| Compound | Symmetry | Case | Functional | Remark | Effective mass of electrons [mₑ] |
|---|---|---|---|---|---|
| carbon dioxide-III | Cmce | pressurized to 4 GPa | LDA | - | 1.15 |
| strontium peroxide (SrO$_{2}$) | Pnma | +1% biaxial strain parallel to (010) | PBEsol | doubtful: the k-points may have missed a band edge, or a crossing of bands | 1.12 |
| Sr$_{9}$Te$_{2}$SeC$_{9}$ | P$\bar{6}$2m | keeping the Ca$_{9}$Te$_{2}$SeC$_{9}$ lattice | rSCAN | - | 1.27 |
| MgBeSi$_{2}$P$_{4}$ | I$\bar{4}$ | - | r²SCAN | - | 0.38 |
| Rb$_{2}$TeBr$_{2}$Cl$_{2}$I$_{2}$ | C2/m | uniaxially strained by -4.5% along [010], zero transverse strain | r²SCAN | doubtful | 0.45 |
| C$_{12}$H$_{12}$N$_{2}$Te$_{2}$ | P$\bar{1}$ | +1.5% axial strain in the [001] direction | rVV10 | - | 0.92 |
| C$_{7}$H$_{5}$Cl$_{2}$NO$_{2}$ | P$\bar{1}$ | - | LDA | doubtful | 3.72 |
| CaNa$_{2}$Se$_{2}$ | P$\bar{3}$m1 | - | PBEsol+D3(BJ) | - | 0.21 |